First-principles data

compound & symmetry & theory & result \\
\hline
Al₈Pt₃Sc₃ & C2/m & DFT-r2SCAN & mean Bader basin volume (Sc) 11.6 Å³; mean Bader basin volume (Pt) 34.6 Å³; mean Bader basin volume (Al) 12.2 Å³ \\
OsLa₂NaO₆ & P2₁/c & DFT-r2SCAN & mean Bader basin volume (Na) 7.2 Å³; mean Bader basin volume (La) 18.3 Å³; mean Bader basin volume (Os) 10.6 Å³; mean Bader basin volume (O) 13.4 Å³ \\
C₆H₁₄N₄O₈S₂ & Cc & r2SCAN+rVV10 & mean Bader basin volume (C) 9.5 Å³; mean Bader basin volume (H) 2.7 Å³; mean Bader basin volume (O) 16.3 Å³; mean Bader basin volume (N) 13.5 Å³; mean Bader basin volume (S) 3.6 Å³ \\
Tm2Te4O11 & C2/c & DFT-r2SCAN & mean Bader basin volume (Tm) 11.8 Å³; mean Bader basin volume (Te) 17.2 Å³; mean Bader basin volume (O) 13.4 Å³ \\
CuCa₂O₂Br & R3̄m & DFT-r2SCAN & mean Bader basin volume (Ca) 13.0 Å³; mean Bader basin volume (Cu) 21.5 Å³; mean Bader basin volume (O) 16.6 Å³; mean Bader basin volume (Br) 33.1 Å³ \\
TaScP₂ & R3m & DFT-r2SCAN & mean Bader basin volume (Sc) 10.3 Å³; mean Bader basin volume (Ta) 14.3 Å³; mean Bader basin volume (P) 22.0 Å³ \\
Ba2Mg17 & R-3m & DFT-r2SCAN & mean Bader basin volume (Ba) 32.3 Å³; mean Bader basin volume (Mg) 26.0 Å³ \\
C₃₀H₁₈N₄O₆ & P1 & r2SCAN+rVV10 & mean Bader basin volume (C) 10.3 Å³; mean Bader basin volume (H) 6.3 Å³; mean Bader basin volume (O) 15.8 Å³; mean Bader basin volume (N) 11.2 Å³ \\